First-principles data

According to PBEsol, trigonal Sr$_{5}$TaSb$_{3}$O$_{15}$ (space group P3m1) (remark: doubtful: the cell and its end members may not have kept one structure) has an alloy formation enthalpy from the P$\bar{3}$m1 parent compounds Sr$_{5}$Ta$_{4}$O$_{15}$ and Sr$_{5}$Sb$_{4}$O$_{15}$ of -6.586 meV/atom.